DFT results

formula & system & theory & remark & log10 of the fractional coverage of physisorbed or chemisorbed intact molecules in equilibrium with the gas at 250 °C, not counting reactions \\
\hline
non-crystalline SiO$_{2}$ with 4.1 surface OH groups per square nanometer & tricarbonyl(trimethylenemethane)ruthenium adsorbed, supercell area 1.45 nm², p$_{gas}$ = 10 Pa & transition-state theory on ωB97M-V//r²SCAN+rVV10 & not checked against measurements; one patch of a glass that a learned potential made; the reference surface relaxed to a lower form; the slab has a lower form & -6.0 \\